Computed values

* WNbO₄ (P-42₁m): DFT (PBE) E_f -2.19 eV per atom